DFT results

compound  space group  method  remark  energy of formation [eV/atom]
CaGeMg  P4/nmm, #129  r²SCAN+rVV10  doubtful: it includes the strain energy of another functional's geometry  -0.63
Y2Cu2Ga  Immm  LDA  doubtful: it includes the strain energy of another functional's geometry  -0.37
BaCaSnAs2  Cmc21  HSE06  -  -0.97
Au4Br5Cs4I7  Cmm2, #35  SCAN  doubtful: it includes the strain energy of another functional's geometry  -1.07